Crystal  Space group  Case  Method  Remark  Result
ZnGaInO4  P2/m, #10  substitutional tungsten on the indium site paired with an indium vacancy defect (W_In–Vac_In), Ga and Zn ordered in rows, charge +1, spin 1/2, on the In site with 6 O at a mean 2.19 Å and the In site with 6 O at a mean 2.19 Å, about C1 symmetry, nucleus: In with 6 O at 2.12 to 2.25 Å, 2.22 Å from the atom with the most spin  r2SCAN on HSE06 geometries  -  ¹¹⁵In nuclear quadrupole coupling constant 149 MHz; net unpaired spin inside the atomic Voronoi polyhedron -0.006 electrons
Al2O3  R-3c, #167  corundum-type, under uniaxial compressive stress along [10-10]  DFT (r2SCAN)  -  tensile modulus at low strain 433 GPa
OH-terminated amorphous SiO2 (4.1 OH nm⁻²)  -  reaction O-H* + MoCl5 → O-MoCl4* + HCl at a full inhibitor layer of butyl(dimethylamino)dimethylsilane (bound by SiMe2(nBu)(NMe2) + H* → SiC6H15* + C2H7N; 2.1 per nm²), 1.45 nm² supercell  HSE06-D3(BJ)//r2SCAN+rVV10  not checked against measurements; from a constrained structure, not a true saddle; one patch of a glass that a learned potential made; the slab has a lower form  ETS relative to the separated reactants 0.40 eV; ΔE‡ (from the adsorbed state) 1.23 eV; transition-state destabilization by the inhibitor (positive if raised), inhibited minus uninhibited surface at their respective best sites 0.91 eV
the gas-phase dissociative electron attachment e⁻ + GeCl2(NHMe2) → GeCl2⁻ + HNMe2  -  -  B2GP-PLYP-D3(BJ)//ωB97X-D3(BJ)  not checked against measurements  thermodynamic threshold energy at 0 K -0.21 eV
perovskite CaTiO3  -  (001) film at -2% biaxial strain, space group Pm, pseudocubic axes a ≤ b  r2SCAN+rVV10  not checked against measurements  lattice parameter a 3.733 Å; b-axis length 3.733 Å; c 3.886 Å; volume per formula unit 54.14 Å³; average cation–anion–cation bond angle between linked octahedra 153.2 degrees; max. cell-angle deviation from 90° 0.9 degrees
encounter complex of NbCl5 and SiCl2 preceding the gas-phase insertion that yields Nb(SiCl3)Cl4  -  singlet spin state  PBE0-D3(BJ)//ωB97X-D3(BJ)  not checked against measurements  enthalpy relative to the separated reactants at 298 K -52.2 kJ/mol
aqueous [Ga(NO2)(H2O)5]²⁺  -  octahedral, singlet, ligand bound by 1 O; ligand, in any protonation state: nitrite  B3LYP-D4/C-PCM with no outer waters  -  max. harmonic vib. freq. 3785 1/cm
HfO2(-111) (monoclinic, hydroxylated, 2.3 terminal OH nm⁻² + 2.3 bridging OH nm⁻²)  -  Hf atom (in Cl3Hf; bonded to 3 Cl, and to 3 O of the surface) of the adsorbed product of the step O-H* + HfCl4 → O-HfCl3* + HCl, coverage 0.76 × 10¹⁴ cm⁻²  r2SCAN+rVV10  the product may have lower forms  smallest bonded Hf–Cl distance 2.35 Å; Hf-Cl bond length (max) 2.58 Å; minimum adsorbate–substrate bond length d(Hf–O) 2.00 Å; distance from Hf to the farthest surface O atom bonded to it 2.22 Å; height h above the top non-H atom of the adsorbate-free slab 0.6 Å
gas-phase dissociative ionization e⁻ + BMe(NEtMe) → B(NEtMe) + CH3⁺ + 2 e⁻  -  -  r2SCAN-D4//ωB97X-D3(BJ)  not checked against measurements  thermodynamic threshold energy at 0 K 13.24 eV
aqueous-phase reaction of OH⁻ with Si(OH)3-SiH3 (Si cluster model) that breaks the Si-Si bond  -  plus 3 explicit H2O, etchant conc. 1 M, proceeding associatively  ωB97M-V/C-PCM//B3LYP-D4  this method missed its lab check  Gibbs free energy of the reactant complex relative to the separated reactants at 25 °C -20.3 kJ/mol; Gibbs energy of activation for TS1 measured from the separated reactants (Si-O formation and H transfer, 25 °C) 26.9 kJ/mol; relative Gibbs energy of intermediate 1 (adduct, 25 °C, separated reactants = 0) 7.3 kJ/mol; G(TS2) − G(separated reactants) for the Si–Si bond-breaking step at 25 °C 10.8 kJ/mol; second-intermediate free energy referenced to the free reactants (bond broken, entering group bonded to the centre, 25 °C) -31.8 kJ/mol; Gibbs free energy of TS3 (H transfer) relative to the separated reactants at 25 °C -25.7 kJ/mol
a-Al2O3/a-InGaZnO4 interface with a nearby oxygen vacancy  -  1.4 Å into the amorphous Al2O3 from interface 2, total charge +2, reaction: H in the O vacancy + H on a nearby anion → the vacancy + H2  HISS  one path at one site in one model; the start differs between HSE06 and r2SCAN; not checked against measurements  activation energy of the forward reaction 1.48 eV
3C-SiC (F-43m) with P on 1.56% of the C sites (7.6×10²⁰ cm⁻³)  -  periodic array of neutral dopants, at the undoped r2SCAN lattice, no spin-orbit coupling  HSE06 on r2SCAN geometries  this method missed its lab check  calculated band gap change of the undoped host at the same electron concentration in a jellium background -0.034 eV; Drude effective mass of the pure host with as many conduction electrons on a homogeneous positive background 0.332 m₀; unscreened plasma energy Ep of the undoped host with an equal conduction-electron density on a uniform positive background 1.77 eV
the gas-phase ion-pair formation e⁻ + Cu(PF3) → Cu⁺ + PF3⁻ + e⁻  -  -  B2GP-PLYP-D3(BJ)//ωB97X-D3(BJ)  not checked against measurements  thermodynamic threshold energy at 0 K 8.51 eV
NiAs-type RhTe  -  monocrystalline with (10-11) top facet, current flow along [-12-10], zero surface specularity  r2SCAN + a Boltzmann size-effect model  not checked against measurements; its bulk resistivity comes from a calculation that missed its lab check  ρ(295 K) of a square wire, w = h = 5 nm 57.8 uOhm cm; ρ(295 K) of a square wire, w = h = 10 nm 42.0 uOhm cm; ρ(295 K) of a square wire, w = h = 20 nm 34.5 uOhm cm
polar orthorhombic (Pca21) HfO2 with La on 6.25% of the cation sites, Y on 6.25% of the cation sites and compensating vacancies on 3.12% of the O sites  -  stress-free, one quasi-random Hf28La2Y2O62 cell, single domain, axis 1 the long one and 3 along the polarization as counted from fluorite  DFT (r2SCAN)  not checked against measurements  piezoelectric coefficient d33 -1.3 pm/V; piezoelectric coefficient d31 0.0 pm/V; piezoelectric coefficient d32 -2.4 pm/V; piezoelectric coefficient d15 -0.3 pm/V; piezoelectric coefficient d24 11.4 pm/V; effective piezoelectric coefficient d33,f of a clamped film along c -2.09 pm/V
CHCHCHCCH on Al-terminated θ-CuAl2(001)  -  -  rev-vdW-DF2  -  sum of net atomic Bader charges over the adsorbate -3.05 e; adsorption-induced work function shift Δφ for a surface area of 1.46 nm² per adsorbate -0.10 eV; highest harmonic wavenumber of the adsorbate 3009 1/cm
gaseous Hf(SH)4  -  -  PBE0-D3(BJ)  -  Hf-S bond distance, center to ligand 2.407 Å; intrinsic atomic orbital partial charge on the central hafnium 1.05 e; atoms-in-molecules (AIM) charge of the central Hf atom 2.21 e
η2-CuAl  C2/m  (111) top surface, current along [1-10], single crystal with fully diffuse surfaces  r2SCAN + a Boltzmann size-effect model  not checked against measurements; its bulk resistivity comes from a calculation that missed its lab check  ρ(295 K) of a square wire, w = h = 5 nm 34.7 uOhm cm; ρ(295 K) of a square wire, w = h = 10 nm 20.6 uOhm cm; ρ(295 K) of a square wire, w = h = 20 nm 13.1 uOhm cm
elementary reaction Ru(acac)3(ads) → Ru(CH3C(O)CHC(CH2)O)(acac)2(ads) + H(ads) on the Ru(0001) surface  -  acac: acetylacetonate  optB88-vdW//rev-vdW-DF2  this method puts whole depositions too far uphill; an adsorbed state has a lower form, perhaps behind a barrier; close to its periodic image, so may depend on the cell's size  surface reaction energy ΔE, each adsorbate in its own cell -1.65 eV
a-In–Ga–Zn–O with cation ratio In:Ga:Zn = 10:1:1  -  H on metal at an O vacancy holding two H (charge +2)  DFT (r2SCAN)  such values missed their lab check, which had only other elements; a learned potential made the glass  magnitude of the ²H NQCC C_Q, 4-site average 0.043 MHz; magnitude of the ²H NQCC C_Q, lowest of 4 sites 0.021 MHz; magnitude of the ²H NQCC C_Q, highest of 4 sites 0.067 MHz; 1σ dispersion in the magnitude of C_Q (e²qQ/h) for ²H over 4 sites 0.020 MHz
the reaction Ta(NH3)I3* → Ta(NH2)(HI)I2* on N-terminated ε-TaN(10-11)  -  -  RPBE//rev-vdW-DF2  this method puts whole depositions too far uphill  surface reaction energy ΔE, each adsorbate in its own cell 1.28 eV
Cu2O(100) with 5.6 bridging OH/nm² (model of native copper oxide)  -  reaction SiMe3(NMe2) → SiMe3* + NMe2* (with further changes of bonds; SiMe3(NMe2) = (dimethylamino)trimethylsilane), 1.43 nm² supercell  r2SCAN+rVV10  -  dTS(Si–O) of the bond formed in the reaction 1.98 Å; dTS(N–Cu) of the bond formed in the reaction 1.93 Å; dTS(Si–N) of the bond cleaved in the reaction 1.99 Å; lower limit of the transition-state imaginary frequency 67 1/cm
amorphous In-Ga-Zn oxide (In:Ga:Zn = 4:2:3)  -  O atom (neighbours Ga at 1.81 Å (which has 4 O), Zn at 2.05 Å (4 O), In at 2.14 Å (6 O)), defect-free, quenched sample 4, 1 eV broadening, energy scale calibrated to ZnO's measured peak  LAK with a full core hole on r2SCAN geometries  not checked against measurements; a learned potential made the glass  O K-edge σ_abs at peak 1 of 4 1.07 Mb; σ_peak (O K-edge, 2nd of 4 peaks) 0.76 Mb; σ_abs at the 3rd of 4 O K-edge peaks 0.50 Mb; absolute height of the 4th of 4 oxygen K-edge XAS peaks 0.45 Mb
the reaction Hacac* → acac* + H* on Rh(111)  -  Hacac: acetylacetone (enol), acac: acetylacetonate  optB88-vdW//rev-vdW-DF2  not checked against measurements  surface reaction energy ΔE, each adsorbate in its own cell -0.11 eV
gaseous CrOCl4  -  name: tetrachlorooxochromium  binary-encounter-Bethe (BEB) theory on Hartree-Fock orbitals with an ωB97M-V threshold  not checked against measurements; its ionization threshold is unsure; Hartree-Fock's electronic state may differ from DFT's; spin-contaminated  maximum total electron-impact ionization cross section 15.2 Å²; electron energy E_max at peak ionization cross section 82 eV
AlNi  Pm-3m, #221  substitutional Co on the Al sublattice at an anti-phase boundary on (110), R = 1/2[1-11], after in-plane sliding away from the ideal structure  DFT (r2SCAN)  not checked against measurements  ΔE_seg (site adjacent to the fault plane, nearest position, negative = segregation favored) -0.156 eV
reaction Ti(N(CH3)2)Cl2* → TiCl2* + N(CH3)2* on Si/Ti-terminated C54-TiSi2(131) (axes a < b < c)  -  -  optB88-vdW//rev-vdW-DF2  this method puts whole depositions too far uphill  surface reaction energy ΔE, each adsorbate in its own cell 0.21 eV
Mo (110), bare  -  reaction MoCl5 → MoCl4* + Cl* at a full inhibitor layer of 3-hexyne (bound by hexyne → C6H9* + ½ H2; 3.3 per nm²), less one molecule per cell,, 1.54 nm² supercell  r2SCAN+rVV10  an unconfirmed saddle  reacting Mo-Cl distance at the transition state (shorter of two) 2.63 Å; reacting Mo-Cl distance at the transition state (longer of two) 3.05 Å; saddle-point distance dTS between the reacting Mo atoms 2.70 Å
ScAl7N8  Cm  interstitial As, an ordered alloy  DD-RSH-CAM  a lower state may be missing; this method missed its lab check  (+3/+1) CTL above the VBM 2.60 eV; (+3/+1) CTL below the CBM 3.41 eV; (+1/0) CTL above the VBM 2.73 eV; donor ionization energy (+1/0) 3.28 eV; acceptor ionization energy (0/−1) 4.09 eV; (0/−1) CTL below the CBM 1.92 eV
loss of NH3⁺ from gaseous W(CO)5(NH3)⁺ to leave neutral W(CO)5  -  -  ωB97M-V//ωB97X-D3(BJ)  not checked against measurements; far from the other functionals  ΔE_diss(0 K) 4.35 eV
reaction SnH2Cl(g) → SnH2(g) + Cl(g)  -  -  PBE0-D3(BJ)//ωB97X-D3(BJ)  not checked against measurements  bond dissociation energy D_0 2.92 eV
MoP  P-6m2, #187  unsupported 0.8-nm-thick nanosheet with (0001) faces, made, conduction along [11-20] at 300 K, ordered array of 5.5 oxygen adatoms per nm² on the upper face of 5 atomic layers ending in molybdenum on both sides  DFT (r2SCAN)  not checked against measurements  ballistic-limit G/W (chemical potential shift Δμ = -0.2 eV) 7.49 G₀/nm; ballistic-limit G/W (chemical potential shift Δμ = -0.1 eV) 7.24 G₀/nm; ballistic-limit G/W (chemical potential shift Δμ = +0.1 eV) 4.21 G₀/nm; ballistic-limit G/W (chemical potential shift Δμ = +0.2 eV) 4.02 G₀/nm